Ba7Sb4O [C2/m], (001) surface, 9.7 Å film by DFT (r2SCAN) => electron affinity 1.4 eV
Sc3Pd4Ag intermetallic [R-3m], substitutional cobalt impurity at the palladium site (Co_Pd) (next to 3 Ag, 6 Pd and 5 Sc), 1-in-16 replacement by DFT (PBEsol) => substitution energy 1.4 eV
iron oxide (Fe2O3) [R-3c] by r2SCAN+rVV10 => density of states within about 0.4 eV of the Fermi level 0.177 states/eV per atom, spin polarisation near the Fermi level -23.33 %, largest spin moment on one atom 4.071 μB [experiment: ordered moment = 5 μB (α, corundum, for Fe, approximate, neutron diffraction)]
Cs2AsF5 [I4mm], (100) surface, 6.6 Å film by DFT (r2SCAN) => surface energy 0.2 J/m²
ZrTiZnGa [I-4m2], Li substituting for Ga, 20% Li by LAK => density of states within about 0.4 eV of the Fermi level 0.708 states/eV per atom
B20 NiSi [P213], substitutional hafnium impurity at the nickel site (Hf_Ni), 1-in-16 replacement by OFR2 (remark: doubtful: it includes the strain energy of another functional's geometry) => substitution energy 0.7 eV
CuIn2AsSe2 [I-4m2], (100) surface, 4.2 Å film by AM05 => ionization potential 4.7 eV
ordered Ga0.7Al0.3 [P-1] by DFT (r2SCAN) (remark: doubtful) => density of states within about 0.4 eV of the Fermi level 0.331 states/eV per atom
In4GaP2As3(100) surface [C2], 18.7 Å slab by HISS => electron affinity 3.4 eV
Ir2PdZn4 [I4/mmm], neutral Pd interstitial, 28-atom cell by DFT (PBEsol) => density of states within about 0.4 eV of the Fermi level 0.294 states/eV per atom
PtPdZn4 intermetallic [C2/m], (100) slab, 8.1 Å slab by HISS => work function 3.8 eV
hafnium molybdenum oxide (HfMoO4) [I41/amd], substitutional antimony impurity at the molybdenum site (Sb_Mo), 1-in-4 replacement by r2SCAN0 (remark: doubtful) => calculated widest gap near the Fermi level 1.692 eV
Ag2CdSiS2Se2 [Fmm2] by hybrid DFT (HSE06) => calculated band gap 1.5 eV
calcium nickel arsenide (Ca6NiAs2) [P-62m], (10-10) slab, 20.4 Å slab by DFT (PBEsol) => work function 2.5 eV
Ir4Bi3AsS4 [R3] by evGW0@PBEsol => calculated band gap 1.3 eV
Ag3Cu4 intermetallic [Cm], (010) slab, 4.1 Å slab by DFT (r2SCAN) => work function 4.2 eV